Simulation summary

* gas-phase conversion of Rh(CH2CHCH2)3 to Rh(CH2CHCH2)2(HCOO) via protonolysis by HCOOH with release of CH3CHCH2: ωB97M-V//ωB97X-D3(BJ) (remark: this method missed its lab check on transition metals' reaction enthalpies) H(products) − H(reactants) at 298 K -44.5 kJ/mol, reaction Gibbs free energy (T = 100 °C, p = 1 bar) -48.4 kJ/mol, reaction Gibbs free energy (T = 200 °C, p = 1 bar) -49.2 kJ/mol, reaction Gibbs free energy (T = 300 °C, p = 1 bar) -50.0 kJ/mol, reaction Gibbs free energy (T = 400 °C, p = 1 bar) -50.7 kJ/mol
* the gas-phase reaction AlH2I → AlH + HI: PBE0-D3(BJ) (remark: not checked against measurements) molar enthalpy of reaction, Δ_rH_m, at 298 K 268.3 kJ/mol, reaction entropy ΔSr (298 K, 1 bar) 121 J/(mol K)
* gas-phase reaction HfCpCl3 + cyclo[NHSiH2NHSiH2] → Hf(NHSiH2NHSiH2Cl)CpCl2, second reactant: a molecular model of a silazane ring of two Si; surface modeled: silicon nitride: r2SCAN-D4//ωB97X-D3(BJ) (remark: not checked against measurements; the new group bends back onto the metal, which a surface may not allow; a structure keeps a stray imaginary mode) H(products) − H(reactants) at 298 K -77.1 kJ/mol
* the gas-phase reaction Al(iPr-amd)(C2H5)2 → Al(C2H5)2 + iPr-amd, iPr-amd: N,N'-diisopropylacetamidinate: r2SCAN-D4//PBE0-D3(BJ) (remark: not checked against measurements) 298 K enthalpy of reaction 487.2 kJ/mol
* gas-phase reaction CH3N(CH3)CH2CH2NCH2 → CH3N(CH2)CH3 + CH2NCH2: r2SCAN-D4//PBE0-D3(BJ) (remark: not checked against measurements) 298 K enthalpy of reaction 240.2 kJ/mol
* the gas-phase reaction Al(N(CH3)2)2(dmap) → Al(N(CH3)2)2 + dmap, dmap: 1-dimethylamino-2-propoxide: CCSD(T)//PBE0-D3(BJ) (remark: not checked against measurements) 298 K enthalpy of reaction 580.8 kJ/mol
* ligand redistribution AlH(CH3)2(g) + Zn(C2H5)2(g) → Al(C2H5)(CH3)2(g) + ZnH(C2H5)(g): r2SCAN-D4//ωB97X-D3(BJ) (remark: not checked against measurements) H(products) − H(reactants) at 298 K -19.7 kJ/mol
* gas-phase reaction SnH2 → Sn + H2: PBE0-D3(BJ) (remark: not checked against measurements; spin-orbit coupling is treated only roughly) molar enthalpy of reaction, Δ_rH_m, at 298 K 60.4 kJ/mol, reaction entropy ΔSr (298 K, 1 bar) 69 J/(mol K)
* the gas-phase reaction Al(CH3)ClF → Al(CH3)F + Cl: ωB97M-V//PBE0-D3(BJ) (remark: not checked against measurements) 298 K enthalpy of reaction 507.3 kJ/mol
* gas-phase reaction WO2F2 + SiH4 → WO2HF + SiH3F: r2SCAN-D4//PBE0-D3(BJ) (remark: not checked against measurements) molar enthalpy of reaction, Δ_rH_m, at 298 K 17.9 kJ/mol
* the gas-phase reaction InH3 + NH3 → InH2(NH2) + H2: PBE0-D3(BJ) (remark: not checked against measurements) molar enthalpy of reaction, Δ_rH_m, at 298 K -4.4 kJ/mol, reaction entropy ΔSr (298 K, 1 bar) -9 J/(mol K)
* gas-phase reaction Ti(OMe)4 → TiH(OMe)3 + HCHO: ωB97M-V//PBE0-D3(BJ) (remark: not checked against measurements) molar enthalpy of reaction, Δ_rH_m, at 298 K 225.1 kJ/mol, Gibbs free energy change of the reaction at 298 K and 1 bar 180 kJ/mol, Gibbs free energy change of the reaction at 500 K and 1 bar 147 kJ/mol, Gibbs free energy change of the reaction at 700 K and 1 bar 113 kJ/mol
* vapor-phase oxidative addition (OA) step Ni(CO)3 + HCl → NiHCl(CO)3: PW6B95-D3(BJ)//ωB97X-D3(BJ) (remark: the same calculation in ωB97M-V missed its lab check on transition metals' reaction enthalpies) H(products) − H(reactants) at 298 K 26.9 kJ/mol
* gas-phase reaction Be(NEtMe)2 → BeH(NEtMe) + MeN=CHMe: ωB97M(2)//PBE0-D3(BJ) (remark: not checked against measurements) molar enthalpy of reaction, Δ_rH_m, at 298 K 169.5 kJ/mol
* the gas-phase reaction CoF2 → CoF + F: ωB97M-V//PBE0-D3(BJ) in PySCF (remark: spin-contaminated) 298 K enthalpy of reaction 510.7 kJ/mol
* the gas-phase ligand exchange MoO2Cl2 + SiH2I2 → MoO2ClI + SiH2ClI: r2SCAN-D4//ωB97X-D3(BJ) (remark: not checked against measurements) H(products) − H(reactants) at 298 K -13.0 kJ/mol
* the gas-phase reaction InMe2Cl + NH3 → InMeCl(NH2) + CH4: ωB97M(2)//PBE0-D3(BJ) (remark: not checked against measurements) molar enthalpy of reaction, Δ_rH_m, at 298 K -32.7 kJ/mol
* gas-phase reaction CH2CCHC(CH2)OH → CH2CCCCH2 + H2O: RPBE//PBE0-D3(BJ) (remark: not checked against measurements) 298 K enthalpy of reaction 92.0 kJ/mol
* gas-phase reaction Li(OtBu) → Li(OH) + Me2C=CH2: ωB97M-V//PBE0-D3(BJ) (remark: not checked against measurements) molar enthalpy of reaction, Δ_rH_m, at 298 K 64.6 kJ/mol, Gibbs free energy change of the reaction at 298 K and 1 bar 16 kJ/mol, Gibbs free energy change of the reaction at 500 K and 1 bar -18 kJ/mol, Gibbs free energy change of the reaction at 700 K and 1 bar -52 kJ/mol
* gas-phase reaction Cu(Me-amd) → CuH + CH3NC(CH3)NCH2, Me-amd: N,N'-dimethylacetamidinate: RPBE//PBE0-D3(BJ) (remark: not checked against measurements) 298 K enthalpy of reaction 108.0 kJ/mol
* gas-phase reaction SiBr2I2 → SiBrI2 + Br: rev-vdW-DF2//PBE0-D3(BJ) (remark: not checked against measurements) 298 K enthalpy of reaction 331.8 kJ/mol
* gas-phase conversion of IrCl(CO)3 to Ir(HCOO)(CO)3 via protonolysis by HCOOH with release of HCl: r2SCAN-D4//ωB97X-D3(BJ) (remark: the same calculation in ωB97M-V missed its lab check on transition metals' reaction enthalpies) H(products) − H(reactants) at 298 K 35.4 kJ/mol
* gas-phase reaction SiCl3OC(CH3)(CHC(CH3)(O)) → CH3C(O)CHCCH2 + SiCl3OH: rev-vdW-DF2//PBE0-D3(BJ) (remark: not checked against measurements) 298 K enthalpy of reaction 129.0 kJ/mol
* ligand redistribution NbI5(g) + AlCl3(g) → NbClI4(g) + AlCl2I(g): ωB97M-V//ωB97X-D3(BJ) (remark: not checked against measurements) H(products) − H(reactants) at 298 K -0.5 kJ/mol, reaction Gibbs free energy (T = 100 °C, p = 1 bar) -7.2 kJ/mol, reaction Gibbs free energy (T = 200 °C, p = 1 bar) -9.2 kJ/mol, reaction Gibbs free energy (T = 300 °C, p = 1 bar) -11.4 kJ/mol, reaction Gibbs free energy (T = 400 °C, p = 1 bar) -13.5 kJ/mol
* the gas-phase reaction TiCl3 → TiCl2 + Cl: PBE0-D3(BJ) 298 K enthalpy of reaction 433.9 kJ/mol, reaction entropy ΔS at T = 298 K and p = 1 bar 133 J/(mol K)
* vapor-phase oxidative addition (OA) step CuCl + CH3OH → CuH(CH3O)Cl: ωB97M-V//ωB97X-D3(BJ) (remark: this method missed its lab check on transition metals' reaction enthalpies; a species has a lower, rearranged form; a species is a high-lying triplet, not what would really form) H(products) − H(reactants) at 298 K 225.3 kJ/mol, reaction Gibbs free energy (T = 100 °C, p = 1 bar) 264.9 kJ/mol, reaction Gibbs free energy (T = 200 °C, p = 1 bar) 276.1 kJ/mol, reaction Gibbs free energy (T = 300 °C, p = 1 bar) 287.0 kJ/mol, reaction Gibbs free energy (T = 400 °C, p = 1 bar) 297.8 kJ/mol
* gas-phase reaction Rh(CH2CHCH2)3 → RhH(CH2CHCH2)2 + CH2CCH2: ωB97M-V//PBE0-D3(BJ) (remark: not checked against measurements) 298 K enthalpy of reaction 177.6 kJ/mol
* gas-phase reaction Pt(hfac)2 + H2O → Pt(OH)(hfac) + Hhfac, hfac: hexafluoroacetylacetonato: r2SCAN-D4//PBE0-D3(BJ) (remark: not checked against measurements) molar enthalpy of reaction, Δ_rH_m, at 298 K 215.6 kJ/mol
* reaction MoO2I2(g) + SiH4(g) → MoO2(SiH3)I(g) + HI(g): CCSD(T)//ωB97X-D3(BJ) (remark: not checked against measurements; a species has a lower, rearranged form) H(products) − H(reactants) at 298 K 118.4 kJ/mol
* gas-phase reaction MoHCp(CO)3 → MoHCp(CO)2 + CO: ωB97M-V//PBE0-D3(BJ) (remark: this method missed its lab check; a ground state's spin is unsure) 298 K enthalpy of reaction 201.5 kJ/mol
* the gas-phase oxidative addition Ir(CH2CHCH2)(CO)3 + HCl → IrH(CH2CHCH2)Cl(CO)3: ωB97M-V//ωB97X-D3(BJ) (remark: this method missed its lab check on transition metals' reaction enthalpies; the path may end in a higher isomer of the product) H(products) − H(reactants) at 298 K -30.4 kJ/mol, reaction Gibbs free energy (T = 100 °C, p = 1 bar) 18.1 kJ/mol, reaction Gibbs free energy (T = 200 °C, p = 1 bar) 31.7 kJ/mol, reaction Gibbs free energy (T = 300 °C, p = 1 bar) 45.4 kJ/mol, reaction Gibbs free energy (T = 400 °C, p = 1 bar) 59.1 kJ/mol
* gas-phase ligand exchange Ir(acac)(CO)2 + AlI3 → IrI(CO)2 + Al(acac)I2, acac: acetylacetonate: ωB97M-V//ωB97X-D3(BJ) (remark: not checked against measurements) H(products) − H(reactants) at 298 K -72.6 kJ/mol, reaction Gibbs free energy (T = 100 °C, p = 1 bar) -81.0 kJ/mol, reaction Gibbs free energy (T = 200 °C, p = 1 bar) -83.1 kJ/mol, reaction Gibbs free energy (T = 300 °C, p = 1 bar) -85.2 kJ/mol, reaction Gibbs free energy (T = 400 °C, p = 1 bar) -87.2 kJ/mol